MEAM (force field) run on Ca4Mg in P-421c finished: volume = 39.9 Å³/atom
DFT (PBEsol) run on intermetallic NiAu5 in C2/m, monoclinic finished: density of states within about 0.2 eV of the Fermi level = 0.457 states/eV per atom, shear modulus (Hill average) = 29.60 GPa, Young's modulus (Hill average) = 84.17 GPa, Poisson's ratio (Hill average) = 0.422, longitudinal speed of sound in a polycrystal = 3.480 km/s, transverse speed of sound in a polycrystal = 1.279 km/s
HSE06 hybrid DFT run on Ir3Se2Te4 in C2/m, monoclinic (remark: doubtful: it includes the strain energy of another functional's geometry) finished: formation energy = -0.48 eV/atom
MS-B86bl run on PtAg3 in Pm-3m finished: density of states within about 0.4 eV of the Fermi level = 0.371 states/eV per atom
r2SCAN+rVV10 run on TiCoPt2Al2 in Pm finished: density of states within about 0.4 eV of the Fermi level = 0.654 states/eV per atom
EAM (force field) run on intermetallic TaW4Mo4 in I4/mmm, tetragonal finished: lowest optical phonon at the zone centre (negative if imaginary) = 103.8 cm⁻¹
DFT (PBEsol) run on intermetallic FePt2Ni8(100) in C2/m, monoclinic, film thickness 18.5 Å finished: net magnetic moment = 0.80 μB/atom
SevenNet-l3i5 (machine-learned potential) run on ordered PtSe0.75S0.25 in Pm-3m, cubic finished: bulk modulus = 138 GPa
DFT-LDA run on cobalt gallium germanide CoGaGe in P4/nmm, tetragonal, (100) slab, film thickness 11.8 Å finished: work function = 4.94 eV
r2SCAN+D3(BJ) run on W3Mo2S6Se4 in Cm, monoclinic, two-dimensional (2D) nanosheet, 1-layer finished: mean distance to the nearest neighbour = 2.432 Å, height between the outermost atoms = 3.606 Å, lattice constant a = 3.225 Å, lattice constant b = 27.85 Å
HSE06 hybrid DFT run on Sc4SbBi3 in P2/c, monoclinic finished: formation energy = -0.94 eV/atom
vdW-DF3-opt2 run on TaNb2VN4 in P-6m2, neutral Ta-on-V antisite, 32-atom cell finished: density of states within about 0.4 eV of the Fermi level = 0.160 states/eV per atom
DFT (PBEsol) run on intermetallic Zr2Sn in P4/nmm, tetragonal, point defect Sb_Sn, 1 out of 8 finished: density of states within about 0.4 eV of the Fermi level = 0.763 states/eV per atom
r2SCAN meta-GGA run on Ga6PSb5 in Pm, monoclinic, point defect V_Sb (q = 0) (site 1 of 5), 24-atom supercell, elemental reference states finished: formation energy = 3.01 eV
r2SCAN meta-GGA run on intermetallic Mn2Pd3Au6 in C2/m, monoclinic finished: volume = 16.4 Å³/atom
optB88-vdW run on SrAgCuGe2 in I-4m2, neutral Sr vacancy, 25-atom cell finished: density of states within about 0.4 eV of the Fermi level = 0.404 states/eV per atom